{"compound": "half-Heusler AgMgAs", "method": "r2SCAN, with independent particles", "film's extinction coefficient k at 365 nm": 1.42, "film's refractive index n at 365 nm": 3.97}
{"compound": "TiNb2O3", "space_group": "P4/mmm", "method": "r2SCAN+U, with independent particles", "film's extinction coefficient k at 365 nm": 2.19, "film's refractive index n at 365 nm": 1.98}
{"compound": "PtSi3P4", "space_group": "I-42m", "method": "r2SCAN with the gap of HSE06, with independent particles", "film's extinction coefficient k at 365 nm": 3.03, "film's refractive index n at 365 nm": 3.70}
{"compound": "ThCa3Ge4", "space_group": "Pmm2", "method": "r2SCAN, with independent particles", "film's extinction coefficient k at 365 nm": 2.62, "film's refractive index n at 365 nm": 2.79}
{"compound": "NiW4P5", "space_group": "P63/mmc", "method": "r2SCAN, with independent particles", "film's extinction coefficient k at 365 nm": 2.20, "film's refractive index n at 365 nm": 3.20}
{"compound": "Ga2InLi2Si2As", "space_group": "P3m1", "method": "r2SCAN+rVV10 with the gap of HSE06, with independent particles", "film's extinction coefficient k at 365 nm": 2.56, "film's refractive index n at 365 nm": 4.07}
{"compound": "La5Sn2O12", "space_group": "C2/m", "method": "r2SCAN, with independent particles", "film's extinction coefficient k at 365 nm": 0.00, "film's refractive index n at 365 nm": 2.04}
{"compound": "Tc3CO", "space_group": "P-3m1", "method": "r2SCAN, with independent particles", "film's extinction coefficient k at 365 nm": 3.39, "film's refractive index n at 365 nm": 3.87}
{"compound": "ReMoW3C5", "space_group": "Pm", "method": "r2SCAN, with independent particles", "film's extinction coefficient k at 365 nm": 2.55, "film's refractive index n at 365 nm": 4.12}
{"compound": "PdCuO2", "space_group": "Pmna", "method": "r2SCAN+U with the gap of HSE06, with independent particles", "film's extinction coefficient k at 365 nm": 0.81, "film's refractive index n at 365 nm": 3.46}
{"compound": "Re3B", "space_group": "R-3c", "method": "r2SCAN, with independent particles", "film's extinction coefficient k at 365 nm": 3.27, "film's refractive index n at 365 nm": 3.62}
{"compound": "NiPdO3", "space_group": "R-3", "method": "r2SCAN+U with the gap of HSE06, with independent particles", "film's extinction coefficient k at 365 nm": 1.64, "film's refractive index n at 365 nm": 4.01}
{"compound": "Mg2SrSb2", "space_group": "P-3m1", "method": "r2SCAN with the gap of HSE06, with independent particles", "film's extinction coefficient k at 365 nm": 2.13, "film's refractive index n at 365 nm": 3.99}
{"compound": "W2B", "space_group": "I4/mcm", "method": "r2SCAN, with independent particles", "film's extinction coefficient k at 365 nm": 2.66, "film's refractive index n at 365 nm": 3.33}
{"compound": "Ir3FeO6", "space_group": "R3", "method": "r2SCAN+U with the gap of HSE06, with independent particles", "film's extinction coefficient k at 365 nm": 1.52, "film's refractive index n at 365 nm": 3.19}
{"compound": "AlInHfY3Si4", "space_group": "Pm", "method": "r2SCAN, with independent particles", "film's extinction coefficient k at 365 nm": 3.13, "film's refractive index n at 365 nm": 2.77}